Computed values

amorphous Si3N4 with 4.3 NH2 and 4.3 NH per nm², reaction [C6H4N3]* + HfCl4 → Cl* + [C6H4N3]HfCl3 at a full inhibitor layer of benzotriazole (bound by benzotriazole + NH2* → C6H4N3* + NH3; 3.4 per nm²), 1.16 nm² cell | HSE06-D3(BJ)//r2SCAN+rVV10 (remark: not checked against measurements; its edge-sharing tetrahedra may be unusually reactive; one patch of a glass that a learned potential made; the slab has a lower form) | ΔE_TS (vs. separated reactants) 1.09 eV | reaction barrier from the adsorbed state 1.86 eV | ΔE, separated reactants → adsorbed products -0.42 eV | E(separated products) − E(separated reactants) 0.27 eV
amorphous SiO2 with 4.1 OH/nm², reaction [C2H2N3]* + MoO2Cl2 → Cl* + [C2H2N3]MoO2Cl at a full inhibitor layer of 1,2,4-triazole (bound by triazole + OH* → C2H2N3* + H2O; 3.4 per nm²), less one molecule per cell,, slab cell with a surface area of 1.45 nm² | r2SCAN+rVV10 (remark: not checked against measurements; one patch of a glass that a learned potential made; the slab has a lower form) | ΔE_TS (vs. separated reactants) 0.03 eV | reaction barrier from the adsorbed state 1.12 eV | E(separated products) − E(separated reactants) 0.46 eV
clean Ru(0001) surface, reaction Hf(NEtMe)4 → C12H31HfN4* + H* (by C-H scission; Hf(NEtMe)4 = tetrakis(ethylmethylamido)hafnium) at a full inhibitor layer of bis(dimethylamino)dimethylsilane (bound by SiMe2(NMe2)2 → SiC6H17N2* + ½ H2; 1.9 per nm²), less one molecule per cell,, slab cell with a surface area of 1.57 nm² | r2SCAN+rVV10 (remark: not checked against measurements) | ΔE_TS (vs. separated reactants) -0.57 eV | reaction barrier from the adsorbed state 0.86 eV | ΔE‡ shift of the TS level by the inhibitor (inhibited − uninhibited, best site on each) 2.89 eV | ΔE, separated reactants → adsorbed products -1.43 eV
amorphous HfO2 with 6.7 OH/nm², reaction O-H* + Hf(OtBu)4 → O-Hf(OtBu)3* + tBuOH (Hf(OtBu)4 = tetrakis(tert-butoxo)hafnium) at a full inhibitor layer of acetylacetone (enol) (bound by Hacac + OH* → C5H7O2* + H2O; 3.3 per nm²), less one molecule per cell,, slab cell with a surface area of 1.19 nm² | optB88-vdW//r2SCAN+rVV10 (remark: not checked against measurements; a surface atom is drawn up, over an unknown barrier; an unconfirmed saddle; one patch of a glass that a learned potential made) | ΔE_TS (vs. separated reactants) 0.57 eV | ΔE‡ shift of the TS level by the inhibitor (inhibited − uninhibited, best site on each) 2.62 eV